DFT results

the transition state of the gas-phase reaction MoO2Br2 + cyclo[NHSiH2NHSiH2] → MoO2(cyclo[NSiH2NHSiH2])Br + HBr (singlet path; second reactant: a molecular model of a silazane ring of two Si; surface modeled: silicon nitride) was studied in ωB97X-D3(BJ), where its magnitude of the imaginary wavenumber equals 724 1/cm and its net charge of the first reactant fragment from Hirshfeld population analysis equals -0.12 e.